Computed values

compound	space group	theory	result
NaBH4	P4_2/nmc, #137	r2SCAN+rVV10	net magnetic moment μ 0.00 μB per atom
ScTi3N4	R-3m, #166	r²SCAN	K_0 274 GPa